Calculated properties

MgZnSSe (No. 9)
functional: DFT-PBEsol
volume: 22.5 Å³ per atom

PdInSb (No. 69)
functional: SG4
volume: 20.5 Å³ per atom